When Tl2BaTa2O7 (#139) is calculated with r2SCAN, the electric field gradient Vzz at Ta is -10.2 ×10²¹ V/m², the EFG asymmetry parameter η at the Ta site is 0.00, the Ta quadrupolar coupling magnitude is 781 MHz and the highest NQR transition frequency for Ta is 167 MHz.

When Ho2Al (Pnma) is calculated with r2SCAN, the electric field gradient Vzz at Al is -1.00 ×10²¹ V/m², the EFG asymmetry parameter η at the Al site is 0.53, the Al quadrupolar coupling magnitude is 3.54 MHz and the highest NQR transition frequency for Al is 1.01 MHz.

When Mg10FeO11 (#2) is calculated with r²SCAN+U, the bulk/shear modulus ratio is 1.33, the longitudinal sound velocity is 9.37 km/s, the transverse wave speed cT is 5.74 km/s, the mean acoustic wave velocity is 6.33 km/s, the ΘD is 894 K and the glass limit of κ_lat is 2.6 W m⁻¹ K⁻¹.

When Fe4CoGe2 (#166) is calculated with r2SCAN, the volume per atom is 12.1 Å3/atom.

When Ac3Cu2MnO9 (#164) is calculated with r²SCAN+U, the average QTAIM charge of Cu is 1.31 e, the average QTAIM charge of Mn is 1.96 e, the average QTAIM charge of Ac is 2.29 e and the average QTAIM charge of O is -1.27 e.

We ran r2SCAN on SnB2S4 (#66) and found that its computed dE_g^dir/d ln V is -0.03 eV and its hydrostatic bulk modulus is 49.5 GPa.

When wurtzite CoO is calculated with r²SCAN+U, the elastic constant C11 is 193 GPa, the elastic constant C12 is 125 GPa, the elastic constant C13 is 113 GPa, the elastic constant C33 is 213 GPa and the elastic constant C44 is 30.0 GPa.

We ran r2SCAN on VRuB2 (#26) and found that its formation energy is -0.53 eV/atom.

We ran r²SCAN+rVV10 on Cs3GdO3 (#12) and found that its energy separation to the next valence band of the same spin is 0.00 eV.

We ran r²SCAN+rVV10 on BaSc2Te4 (#62) and found that its 5p-projected electron count per Ba site in the occupied bands is 6.0, its normalized first moment of the occupied Ba 5p projected density of states about the VBM is -13.45 eV, its 3d-projected electron count per Sc site in the occupied bands is 1.6, its 5s-projected electron count per Te site in the occupied bands is 1.8, its normalized first moment of the occupied Te 5s projected density of states about the VBM is -10.67 eV and its 5p-projected electron count per Te site in the occupied bands is 4.9.

When La2Te5 (#63) is calculated with r²SCAN+rVV10, the reflectivity at 450 nm is 31 %, the reflectivity at 550 nm is 24 %, the reflectivity at 633 nm is 48 % and the reflectivity at 650 nm is 52 %.

When LiTlAgBr3 (P21/m) is calculated with HSE06, the computed band-gap energy is 3.15 eV.

When La5In2Bi2 (Cmce) is calculated with r²SCAN+rVV10, the La spin moment magnitude (with SOC) is 0.10 μB and the total spin magnetization with SOC is 1.03 μB per formula unit.

When SrAg2ZnF6 (#14) is calculated with r²SCAN+SOC, the valence-band spin splitting is 0.00 meV, the valence-band spin-splitting coefficient α is 0.00 eV Å, the conduction-band spin splitting is 0.00 meV and the SOC-induced spin-splitting parameter α (conduction band) is 0.00 eV Å.

We ran r²SCAN+rVV10 shifted to the HSE06 gap on Rb2Pu2ZrSe6 (#12) and found that its long-wavelength index of refraction is 2.34, its electronic part of the relative permittivity (εel) is 5.48, its refractive index n (λ = 589 nm) is 2.60, its birefringence Δn at long wavelengths is 0.339, its birefringence at 589 nm is 0.615 and its energy at which direct absorption first reaches 1 per micrometre is 2.31 eV.

We ran r²SCAN+rVV10 on C13H20ClGaN2O2 (#2) and found that its effective mass of electrons at an angle of 10° to [1−10] is 4.5 m0, its effective mass of electrons at an angle of 9° to [11−1] is 10 m0 and its effective mass of electrons at an angle of 10° to [111] is 42 m0.

When Gd2Cu2O2TeSe (#99) is calculated with r2SCAN, the effective DOS Nv (T = 300 K) is 8.6e+19 per cm³, the energy separation to the next valence band of the same spin is 0.00 eV and the absolute VBM↑–VBM↓ separation is 0.01 eV.

We ran r2SCAN on CaYb(CN2)Cl2 (Cm) and found that its effective mass of electrons is 1.40 m0.

When C14H11O4Rb (#15) is calculated with r²SCAN+rVV10, the electric field gradient Vzz at Rb is 3.15 ×10²¹ V/m², the EFG asymmetry parameter η at the Rb site is 0.71, the Rb quadrupolar coupling magnitude is 10.2 MHz and the highest NQR transition frequency for Rb is 5.49 MHz.

When Ti2W2Rh (I4/mmm) is calculated with r2SCAN, the ρλ along the worst axis is 57.4 ×10⁻¹⁶ Ω m².

When AgPtO3 (#148) is calculated with HSE06, the computed band-gap energy is 0.00 eV.

When Y2MgCo (P4/mmm) is calculated with r2SCAN, the average QTAIM charge of Y is 1.25 e, the average QTAIM charge of Mg is -0.54 e and the average QTAIM charge of Co is -1.95 e.

When Cu4CrSe4 (#121) is calculated with r2SCAN, the average QTAIM atomic volume of Cu is 14.5 Å3, the average QTAIM atomic volume of Cr is 11.4 Å3 and the average QTAIM atomic volume of Se is 26.4 Å3.

When Sr2ScNpO6 (#14) is calculated with r²SCAN+U, the dNN(Sc–O) is 2.12 Å, the dNN(Np–O) is 2.14 Å and the dNN(Sr–O) is 2.51 Å.

We ran HSE06 on Rb3KCdCl6 (#167) and found that its computed direct gap Eg^dir is 5.65 eV and its computed band gap with SOC is 5.54 eV.

We ran HSE06 on SrAg2F4 (#12) and found that its computed direct gap Eg^dir is 3.43 eV and its computed band gap with SOC is 3.05 eV.

We ran r2SCAN on YScSn2 (#26) and found that its interband part of Im ε(ω) at a photon energy of 0.5 eV is 22, its interband part of Im ε(ω) at a photon energy of 0.75 eV is 35, its interband part of Im ε(ω) at a photon energy of 1 eV is 24, its interband part of Im ε(ω) at a photon energy of 1.25 eV is 13, its interband part of Im ε(ω) at a photon energy of 1.5 eV is 15 and its interband part of Im ε(ω) at a photon energy of 2 eV is 18.

We ran r²SCAN+rVV10 shifted to the HSE06 gap on C10H12Br4CuN2 (#15) and found that its long-wavelength index of refraction is 1.81, its electronic part of the relative permittivity (εel) is 3.28, its refractive index n (λ = 589 nm) is 1.93, its birefringence Δn at long wavelengths is 0.137, its birefringence at 589 nm is 0.177 and its energy at which direct absorption first reaches 1 per micrometre is 2.25 eV.

We ran r2SCAN on Sr2Pt4CuAs3 (P-4m2) and found that its 4p-projected electron count per As site in the occupied bands is 3.8 and its centre of gravity of the occupied As 4p states with respect to the Fermi energy is -4.41 eV.

We ran r2SCAN on Au2Sn (#139) and found that its interband part of Im ε(ω) at a photon energy of 0.5 eV is 35, its interband part of Im ε(ω) at a photon energy of 0.75 eV is 30, its interband part of Im ε(ω) at a photon energy of 1 eV is 32, its interband part of Im ε(ω) at a photon energy of 1.25 eV is 38, its interband part of Im ε(ω) at a photon energy of 1.5 eV is 30 and its interband part of Im ε(ω) at a photon energy of 2 eV is 21.

When Cs2CuF6 (#139) is calculated with r2SCAN (remark: elastically unstable), the elastic constant C11 is 29.1 GPa, the elastic constant C12 is 13.2 GPa, the elastic constant C13 is 14.4 GPa, the elastic constant C33 is 29.1 GPa, the elastic constant C44 is 7.4 GPa and the elastic constant C66 is -11.8 GPa.

We ran r2SCAN on Lu2FeC4 (Ibam) and found that its modulus of rigidity (G) is 76.1 GPa, its Young's modulus E is 198 GPa, its Poisson's ratio σ is 0.30, its density is 8.96 g/cm^3, its hydrostatic bulk modulus is 160 GPa and its elastic anisotropy index Aᵁ is 1.1.